Q: What does r²SCAN give for a Zn atom (bonded to 4 O; 3.25 Å from the defect) at an O vacancy (charge 0; the missing O was bonded to 1 In, 1 Ga and 1 Zn; nearest metals Ga at 1.5 Å, Zn at 1.7 Å, In at 2.3 Å, Zn at 3.0 Å and Zn at 3.2 Å) in amorphous InGaZnO4 of low density (5.24 g/cm³) (remark: not checked against measurements; a learned potential made the glass; the structure isn't a minimum in HSE06; with the core hole its sign may differ)?
A: The initial-state Zn 1s core-level shift (CLS) from the mean Zn binding energy in the defect-free film is -0.15 eV and the Zn 1s binding energy shift in the initial-state approximation, relative to the same atom without the defect is 0.00 eV.

Task: estimate the CCSD(T)//PBE0-D3(BJ) result for the gas-phase reaction SiF3CH3 → CH3F + SiF2 (remark: not checked against measurements).
Answer: molar reaction enthalpy at 298 K 407.5 kJ/mol

Task: estimate the r²SCAN result for tetragonal P42/nmc Hf0.5Zr0.5O2 with Ba substituting 3.12% of the cation sites and charge-compensating vacancies on 1.56% of the O sites (epitaxial constraint: polar phase (111), biaxial strain +1%, orientation of lowest energy for this phase, 1 SQS, Zr16Hf15BaO63) (remark: the same calculation in r2SCAN+rVV10 missed its lab check; the tetragonal cell is distorted, and is tetragonal only on average).
Answer: direction-averaged clamped-strain static permittivity 35.8, static κ normal to the film at fixed strain, fourfold axis about 55° off the film normal 34.5, smallest principal component of the clamped static dielectric tensor 28.4, intermediate principal low-frequency dielectric constant at constant strain, ionic plus electronic 33.8 and highest principal component of the static clamped-strain permittivity 45.2

Q: What does r2SCAN on r2SCAN+rVV10 geometries give for the 6-cation-layer free-standing (10-10) slab of hexagonal wurtzite ZnO (P63mc) (3 adsorbed H2O per face in a 2×1 cell (34 Å²)) (remark: not checked against measurements; some molecules are loosely bound and turn easily; sensitive to the arrangement of H)?
A: The unsigned vacuum potential jump ΔV_vac between opposite faces is 0.01 eV.

Q: What does r²SCAN give for a Ga atom (with a share of the trapped electrons; neighbours O at 1.87, 1.92 and 2.12 Å; nearest metal In at 2.72 Å; 1.56 Å from the defect) at an O vacancy holding one H (charge -1; as H on metal; the missing O was bonded to 3 In and 1 Ga; nearest metals Ga at 1.6 Å, In at 2.2 Å, In at 2.4 Å, In at 2.5 Å and Ga at 3.4 Å) in amorphous In-Ga-Zn oxide (In:Ga:Zn = 2:1:2) (remark: not checked against measurements; a learned potential made the glass; it may ionize in a larger cell; metals trap two of the electrons, and in HSE06 such forms are almost never as stable as charge +1; includes a lasting rearrangement of the glass; without the cell's charged background, about 0.2 eV higher per unit of positive charge; with the core hole its sign may differ)?
A: The initial-state Ga 1s core-level shift (CLS) from the mean Ga binding energy in the defect-free film is 0.29 eV and the Ga 1s binding energy shift in the initial-state approximation, relative to the same atom without the defect is 0.17 eV.

Q: What does scalar-relativistic PBE0 give for the isolated neutral Re–Au diatomic system (ΔE = E_pair − ΣE_atom, lowest electronic state identified) (remark: not checked against measurements)?
A: The interatomic potential at 1 Å is 318.4 eV.

Q: What does LC-ωPBE-D3(BJ)/SMD//B3LYP-D4 give for acidic Si–C hydrolysis (cluster: SiF3-CH3, model for: low-k SiCOH, etchant: aq. H3O⁺) (1 M etchant, 2 more waters treated explicitly, associative channel) (remark: this method missed its lab check; probably too high, as the hydronium must stay beside the bond)?
A: The ΔG‡(25 °C, largest rise from reactants or any earlier minimum) is 182.4 kJ/mol and the log10 of the reaction rate per bond in 1/s from the Eyring equation at 25 °C with 1 M etchant is -19.2.

Q: What does transition-state theory on r2SCAN+rVV10 give for MoF6 adsorbed on a full inhibitor layer of butanethiol (bound by BuSH → C4H9* + S* + ½ H2; 2.7 per nm²), less one molecule per cell, on bare W(110) surface (1.48 nm² supercell) (remark: not checked against measurements; with estimated vibrations)?
A: The Arrhenius activation energy for molecular desorption (400 °C) is 3.40 eV, the log10(ν_des / s⁻¹) for desorption of the intact molecule at 400 °C is 16.6, the log10(k_des/s⁻¹) for molecular desorption at 250 °C is -16.2, the log10(k_des/s⁻¹) for molecular desorption at 400 °C is -8.9 and the log10(k_des/s⁻¹) for molecular desorption at 550 °C is -4.3.